Computed values

HSE03 gives a nanosheet of ordered SnS1.5Te0.5 (C2/m) (2 ML) a theoretical lowest direct bandgap of 1.162 eV.